Q: What does r2SCAN+rVV10//rev-vdW-DF2 give for the elementary step CH3OH* + F* ⟶ CH3O* + HF* on F-precovered Ru(0001) at 11.8 F per nm² (supercell area of 1.02 nm²) (remark: the same calculation in rev-vdW-DF2 missed its lab check on clean surfaces' barriers; only an estimate, as no saddle converged; it binds differently on the clean surface)?
A: The change in apparent activation energy relative to the clean surface, both measured from the gas phase is 1.00 eV.

Task: estimate the optB88-vdW//rev-vdW-DF2 result for the reaction Rh(acac)(cod)* → Rh(cod)* + acac* on Rh(211) precovered with 11.2 H per nm² (1.78 nm² cell, acac: acetylacetonate, cod: 1,5-cyclooctadiene) (remark: the same calculation in rev-vdW-DF2 missed its lab check on clean surfaces' barriers; the clean surface was searched harder than the layer; only an estimate, as no saddle converged).
Answer: change in apparent activation energy relative to the clean surface, both measured from the gas phase 1.24 eV

Q: What does r2SCAN+rVV10//rev-vdW-DF2 give for the reaction Mo(CH2CHCHCH2)3* → Mo(CH2CHCHCH2)2(CH2CHCCH2)* + H* on Mo(110) precovered with 11.4 O per nm² (1.75 nm² cell) (remark: the same calculation in rev-vdW-DF2 missed its lab check on clean surfaces' barriers; the layer has a lower arrangement that the search missed; the barrier may be far too high, as the path may not begin at the reactant's lowest pose; the layer rearranges into a higher form than its reference, and a lower one may exist; the clean surface was searched harder than the layer; it binds differently on the clean surface)?
A: The change in apparent activation energy relative to the clean surface, both measured from the gas phase is 5.38 eV.